Simulation summary

pristine Mo(110), reaction MoO2Cl2 → MoO2Cl* + Cl* at a full inhibitor layer of 1,2,4-triazole (bound by triazole → C2H3N3*; 2.6 per nm²), 1.54 nm² cell, gas at 10 Pa by transition-state theory on r2SCAN+rVV10 (remark: not checked against measurements; with estimated vibrations) -> Arrhenius activation energy of the reaction from the adsorbed state (400 °C) 1.41 eV, log10 of the prefactor of the reaction from the adsorbed state in s⁻¹ (400 °C) 13.2, log10 of the rate constant of the reaction from the adsorbed state in s⁻¹ (400 °C) 2.7, log10 of the reverse rate constant in s⁻¹ (400 °C) 1.6, log10 of the forward rate per site in s⁻¹, ignoring the reverse reaction (400 °C) 2.7